Simulation summary

Hf2 Ta3 W3 (Immm, #71) | hybrid DFT (HSE06) | calculated band gap: 0.00 eV
Hf1 Pt1 S8 Sn2 (P3m1, #156), +2.4% equibiaxial strain in (0001) | hybrid DFT (HSE06) | calculated band gap: 1.43 eV
In4NPSb2 (R3m) | BLYP | electronic DOS in a window of about ±0.2 eV centered on the Fermi energy: 0.168 states/eV per atom
Ag1 F6 Zr1 (Fm-3m, #225) | DFT (r2SCAN) | ΔEf: -2.93 eV per atom
Ir8 Mg1 (I4/mmm, #139) | GFN1-xTB (tight binding) | incompressibility: 141 GPa
As4 B1 Ga3 (Cm, #8) | GFN1-xTB (tight binding) | incompressibility: 71 GPa
CrC2 (P6/mmm) | LDA (VWN) (remark: not the ground state) | electronic DOS in a window of about ±0.2 eV centered on the Fermi energy: 0.735 states/eV per atom | ⟨vF⟩: 3.462 10⁵ m/s | highest spin magnetic moment among all atomic sites: 0.000 μB
Fe6 Ge6 Mn1 (P6/mmm, #191), under uniaxial strain of +2% in the [11-20] direction | DFT (r2SCAN) | total magnetic moment per atom: 1.31 μB per atom
F6 Pb1 Sr1 (R-3, #148) | hybrid DFT (HSE06) | calculated band gap: 4.94 eV
C10H12Br2CuN4O2 (P-1, #2), at p = 4 GPa | HSE06+D3(BJ) | calculated band gap: 2.21 eV
Al1 Nb1 O6 Pb2 (Fm-3m, #225) | PET-OMat-S (machine-learned potential) | lowest ω_opt(Γ) (< 0 if imaginary): -35.45 1/cm
Al1 Co4 Mn3 (Cmmm, #65), Cmmm ordered phase, 42% dissimilar pairs | DFT (r2SCAN) | mass per unit volume: 7.783 g/cc | mean nearest-neighbour (NN) spacing: 2.445 Å | unit cell dimension a: 5.659 Å | unit-cell parameter b: 11.36 Å | c lattice constant: 5.675 Å
Co1 Rh1 Ta1 Zn1 (F-43m, #216) | PET-OMat-S (machine-learned potential) | ΔEf: -0.36 eV per atom
Cu3 Zr4 (I4/mmm, #139) | PET-OMAD-S (machine-learned potential) | lowest ω_opt(Γ) (< 0 if imaginary): 71.31 1/cm
A15 Ta3Sn | DFT (LDA) | electronic DOS in a window of about ±0.2 eV centered on the Fermi energy: 1.215 states/eV per atom
Hg2 S5 Se2 Zn5 (R3m, #160), +0.8% equibiaxial strain in (0001) | hybrid DFT (HSE06) | volume per atom: 22.7 Å³/atom
C2 La3 (R-3m, #166), at p = 5 GPa | SG4 | electronic DOS in a window of about ±0.2 eV centered on the Fermi energy: 0.638 states/eV per atom
Fe1 Ni1 Pd1 (Imm2, #44) | rMS-RPBEl | total magnetic moment per atom: 1.32 μB per atom
Al1 Co5 Cu1 (I4mm, #107) | PET-OMat-S (machine-learned potential) | ΔEf: -0.04 eV per atom
Hg1 Mg2 S3 (P3m1, #156) | r2SCAN+rVV10 | ΔEf: -1.19 eV per atom
MnIr3Al2 (P-3m1) | vdW-DF-C09 | electronic DOS in a window of about ±0.2 eV centered on the Fermi energy: 0.362 states/eV per atom | spin polarization ratio near the Fermi energy: 86.59 % | highest spin magnetic moment among all atomic sites: 3.444 μB
CaMnPH (P63mc) | MS-B86bl (remark: not the ground state; doubtful: it relaxed to a cell whose proportions differ from the given one's by over 8%) | volume per atom: 18.3 Å³/atom
In1 S2 Sb3 Te4 (Pm, #6) | rev-vdW-DF2 | ΔEf: -0.20 eV per atom
Cd5 O1 Te4 (I-4m2, #119) | DFT-PBEsol | ΔEf: -0.43 eV per atom
Ru2Co4Ag (R3m), on the lattice of Ru2Co4Cu | DFT-PBEsol | calculated band gap: 0.00 eV
D019 Mn3Ga (P63/mmc) | DFT (r2SCAN) | total magnetic moment per atom: 2.66 μB per atom [observed: saturation moment per atom = 0.015 μB (Ni3Sn type (D0_19), 0 K, from saturation magnetization)]
La3 Lu1 O9 Sc2 (P3m1, #156), -1% equibiaxial strain in (0001) | MS0 | me*: 1.72 m_e
Cd6 S2 Se1 Te3 (P3m1, #156) | Stillinger-Weber (force field) | incompressibility: 48 GPa
Kr (Fm-3m, #225) | DFT (LDA) (remark: doubtful) | hole effective mass mh* harmonically averaged over directions: 2.727 m_e
Ca3 Fe1 O8 Ru1 (R3m, #160) | DFT-PBEsol (remark: doubtful) | volume per atom: 12.7 Å³/atom
ordered Ga0.25Al0.75P (Amm2, #38) | DFT (r2SCAN) | hole effective mass mh* harmonically averaged over directions: 0.322 m_e
SrW2S6 (C2/m) | HSEsol | calculated minimum direct band gap: 1.435 eV | optical transition energy (median): 3.855 eV